First-principles data

| Compound | System | Functional | Density of states within about 0.4 eV of the Fermi level [states/eV per atom] |
|---|---|---|---|
| L12 Ni3Ge | - | optB86b-vdW | 0.688 |
| B2 ruthenium monosilicide | substitutional Pb on the Si site, 1 in every 16 substituted | r²SCAN+SOC | 0.175 |